r2SCAN meta-GGA gives a single quintuple layer of Ga$_{2}$Se$_{2}$Te in the α-In$_{2}$Se$_{3}$ type with Se-Ga-Se-Ga-Te atomic sheets from the bottom (polar AbBaC stacking held at the lattice of the polar form, whose tetrahedral metal is at the bottom) (remark: not checked against measurements; the gap closes away from the polar form, so it's sensitive to the k-mesh) an energy relative to the polar form of 11.16 meV per 5-atom cell.

ωB97M-V//ωB97X-D3(BJ) predicts that the vapor-phase ligand metathesis of MoH(O)$_{2}$Cl with AlH$_{3}$ giving MoH$_{2}$(O)$_{2}$ and AlH$_{2}$Cl (remark: not checked against measurements) has a reaction enthalpy at 298 K of -17.1 kJ/mol, a Gibbs energy of reaction at 100 °C and 1 bar of -19.3 kJ/mol, a Gibbs energy of reaction at 200 °C and 1 bar of -19.9 kJ/mol, a Gibbs energy of reaction at 300 °C and 1 bar of -20.4 kJ/mol and a Gibbs energy of reaction at 400 °C and 1 bar of -20.9 kJ/mol.

r2SCAN meta-GGA gives Hf on Al's site next to a vacancy of O in α-Al2O3 (R-3c) (charge -3) (remark: such values missed their lab check, which had only other elements) an initial-state Al 2p binding-energy shift from the perfect crystal (one atom 1.8 Å from the defect's centre) of -3.06 eV, an initial-state Al 2p binding-energy shift from the perfect crystal (one atom 2.1 Å from the defect's centre) of -2.47 eV, an initial-state Al 2p binding-energy shift from the perfect crystal (one atom 2.2 Å from the defect's centre) of -2.60 eV and an initial-state Al 2p binding-energy shift from the perfect crystal (one atom 2.9 Å from the defect's centre) of -1.23 eV.

G0W0@ωB97X-D3(BJ)//ωB97X-D3(BJ) predicts that gaseous Mo(CO)3(NH3) (name: amminetricarbonylmolybdenum) (remark: not checked against measurements) has a binding energy of occupied level 13 (counted from the highest, with levels of like energy grouped) of 32.8 eV.

r2SCAN ΔSCF on HSE06 geometries gives a Si atom (bonded to 1 O at 1.64 Å and 3 Si at 2.35 to 2.38 Å; bonded to the added O; 1.1 Å into the Si from the interface) at an N dangling bond (backed by two Si) with O in place of the N (charge 0; 0.1 Å into the amorphous SiO2 from the interface) in a stack of N-incorporated SiO$_{2}$ on Si(110) (remark: atoms' shifts narrowly missed their lab check; one small model of the interface; the frozen core made Si's shifts 12% too large in test molecules) a core-level Si 2p binding-energy shift (relative to the same atom without the defect) of 0.45 eV.

HSE06 hybrid DFT predicts that an O vacancy with added N near the interface of Al2O3 on GaN(0001) (0.8 Å into the amorphous Al2O3 from interface 1, the Ga face, (0001), of GaN against Al2O3) (remark: one site in one model; this method missed its lab check) has a transition level above valence band of GaN (+1/0) of 1.01 eV and a transition level above valence band of GaN (0/-1) of 1.30 eV.

DD-RSH-CAM predicts that Fe on Dy's site in cubic Dy2O3 (on the 8a site with 6 O neighbours at a mean 2.28 Å) (remark: this charge state isn't settled) has a distance from the Fe atom to its nearest neighbour, O (charge -1) of 2.21 Å and a displacement of the Fe atom from the lattice site (charge -1) of 0.03 Å.

r2SCAN on HSE06 geometries predicts that Y$_{Al}$–B$_{Al}$ in AlN (charge -1, spin 1/2, about Cs symmetry, nucleus: Al with 4 N at 1.88 to 1.92 Å and 1 B at 2.39 Å, 2.39 Å from the atom with the most spin, mean of 2 alike) (remark: the sign means little, as η is near 1) has a quadrupole coupling eQVzz/h of ²⁷Al of 1.89 MHz.

PBEsol on HSE06 geometries gives V$_{Ga}$–Si$_{Ga}$ in GaP (charge +1, spin 3/2, about Cs symmetry, nucleus: P with 4 Ga at 2.36 to 2.37 Å, 3.79 Å from the atom with the most spin, mean of 2 alike) (remark: the ground state is unsure; not a gapped ground state in this method) a net spin on the atom (in its Voronoi cell) of 0.051 electrons.

HISS predicts that the N-decorated V_O near the interface between the (001) face of monoclinic HfO$_{2}$ and amorphous SiO$_{2}$ (defect depth 0.8 Å from interface 2, host m-HfO$_{2}$) (remark: one site in one model; the passivant doesn't stay bonded at the defect; includes a wider rearrangement of the stack; the same calculation in HSE06 missed its lab check) has a transition level above valence band of monoclinic HfO2 (+5/+4) of 0.94 eV.

DD-PBE0 on HSE06 geometries predicts that O$_{i}$–Se$_{Si}$ in Si (charge +1, spin 1/2, about Cs symmetry, nucleus: Si with 4 Si at 2.35 to 2.37 Å, 5.82 Å from the atom with the most spin, mean of 2 alike) (remark: probably depends on the cell's size) has a net spin on the atom (in its Voronoi cell) of 0.007 electrons.

HSE06 on r2SCAN+rVV10 geometries predicts that the 180° domain wall on (10-10) in R3c LiTaO3 (the X wall, at +3% biaxial strain across the polar axis) (remark: not checked against measurements; the cell's two walls differ) has a barrier for the whole wall to move one step of 7.0 mJ/m².

r2SCAN meta-GGA predicts that S migration by the interstitial mechanism in IrO2 (P42/mnm) (at rest S takes a site of O and pushes that atom out) (remark: not checked against measurements) has a migration barrier for diffusion in three dimensions (without zero-point energy) of 2.21 eV and a migration barrier for diffusion in three dimensions (with zero-point energy) of 2.20 eV.

HSE06 hybrid DFT predicts that Sr$_{Ge}$ in Ge (q = -2, Sr displaced from the lattice site on relaxation, similar to a vacancy–interstitial complex) (remark: its small supercell probably lowers the symmetry; from a small supercell, whose images affect the defect strongly; rough, as an atom is too loosely held to be harmonic) has a stretching force constant between Sr and Ge (the 3 nearest Ge among the neighbors of Sr and of its starting site) of 4.7 eV/Å², a stretching force constant between Sr and Ge (the 4th nearest Ge among the neighbors of Sr and of its starting site) of 4.2 eV/Å² and a stretching force constant between Sr and Ge (the 5th nearest Ge among the neighbors of Sr and of its starting site) of 1.5 eV/Å².

r2SCAN meta-GGA gives P$_{i}$ in CoAl (Pm$\bar{3}$m, cubic) (lowest-energy site, P coordinated by 4 Co and 4 Al) (remark: run without spin, though r2SCAN would give the crystal moments) a vibrational energy ħω of P in the fixed host (lowest of three modes) of 45 meV, a vibrational energy ħω of P in the fixed host (middle of three modes) of 60 meV and a vibrational energy ħω of P in the fixed host (highest of three modes) of 64 meV.

r2SCAN-D4//ωB97X-D3(BJ) gives the gas-phase reaction GeH$_{2}$(NH$_{2}$)$_{2}$ + NH$_{3}$ → GeH(NH$_{2}$)$_{3}$ + H$_{2}$ (remark: the same calculation in ωB97M-V missed its lab check on activation energies) an activation enthalpy at 298 K (from separated reactants, singlet path) of 143.2 kJ/mol.